With r2SCAN+D3(BJ), we obtain for monoclinic Sc6Se2Te7 [C2/m] a formation energy of -1.5 eV per atom.